We ran ωB97M-V//ωB97X-D3(BJ) on the ligand redistribution AlH(CH$_3$)Cl(g) + BH$_3$(g) → AlH$_2$Cl(g) + BH$_2$CH$_3$(g) (remark: not checked against measurements) and found that its reaction enthalpy at 298 K is -6.5 kJ/mol, its Gibbs energy of reaction at 100 °C and 1 bar is -8.4 kJ/mol, its Gibbs energy of reaction at 200 °C and 1 bar is -9.2 kJ/mol, its Gibbs energy of reaction at 300 °C and 1 bar is -10.0 kJ/mol and its Gibbs energy of reaction at 400 °C and 1 bar is -10.9 kJ/mol.
We ran HSE06 on r2SCAN geometries on a Ga atom (neighbours O at 1.80, 1.83, 1.88 and 1.89 Å; nearest metal Ga at 3.07 Å; 4.41 Å from the defect) at an O vacancy with one H 2.3 Å away (charge 0; as H on metal; the missing O was bonded to 3 Ga; the metals nearest to the vacant site are Ga at 1.6 Å, Ga at 1.7 Å, Ga at 1.9 Å, Zn at 3.2 Å and Ga at 3.3 Å) in amorphous oxide of Ga and Zn in the atomic ratio 5:1 (remark: a learned potential made the glass; this form is never the stable one in HSE06) and found that its net s spin on the atom (in its PAW sphere) is 0.010 electrons, its net p spin on the atom (in its PAW sphere) is 0.011 electrons and its net d spin on the atom (in its PAW sphere) is 0.002 electrons.
We ran HSE06 ΔSCF on r2SCAN+rVV10 geometries on an F atom (bonded to 2 In of the surface) of reacted F2 (split into 2 × F (on In)) on bare (111) surface of cubic bixbyite In$_2$O$_3$ (coverage 0.56 × 10¹⁴ cm⁻²) (remark: its lab check passed, but had no case like this; other products may be lower) and found that its core-level F 1s binding energy (from the vacuum level of the adsorbate-free surface, calibrated to one measured line) is 688.74 eV.
When transition state 1 in the aqueous-phase Sc–N scission of the ScN model cluster Sc(OH)F(H$_2$O)-NHSc(OH)$_2$(H$_2$O) by HF (3 further explicit waters, etchant at 1 mol/L, a path on which the metal first binds the new group; at this point: Sc-F forms) is calculated with B3LYP-D4/C-PCM, the Sc-N distance (bond to the leaving group) is 2.207 Å, the magnitude of the imaginary frequency is 127 cm-1, the Sc-F distance (forming bond) is 2.762 Å and the angle between the forming bond and the bond to the leaving group is 77 degrees.
When an O atom (bonded to 3 Ga at 1.86 to 1.94 Å) in amorphous-phase Ga$_2$O$_3$ (defect-free, melt-quenched sample 8) is calculated with LAK on r2SCAN geometries (remark: such values missed their lab check; a learned potential made the glass), the quadrupole coupling C_Q of ¹⁷O is 6.38 MHz.
We ran PBEsol ΔSCF on r2SCAN+rVV10 geometries on a Cl atom (bonded to W; Cl-W 2.36 Å) of intact adsorbed WCl5 on clean Si-Co-Si trilayer-terminated CoSi$_2$(111) (coverage 0.91 × 10¹⁴ cm⁻²) (remark: not checked against measurements; may be in another magnetic state; at best metastable, as a reacted form is lower; a charge-transfer final state, so the main line may lie higher) and found that its core-level Cl 2p3/2 binding-energy shift (relative to Cl bonded to H in gaseous HCl, after adding the adsorbate-free surface's work function) is -4.75 eV.
We ran r2SCAN on an extra He atom in amorphous WSi2 (mean over cells, at the most stable site) (remark: a most stable site has a host atom moved to another place, and a lower one may have been missed; a learned potential made the glass) and found that its distance from He to the nearest host atom is 2.49 Å and its coordination number of He is 12.7.
When W randomly substituted for Al in cubic Al (space group Fm$\bar{3}$m, #225) (N$_{defects}$/N$_{sites}$ = 5.8/100) is calculated with LDA on PBEsol geometries, the density of states at the Fermi level is 0.41 states/(eV atom).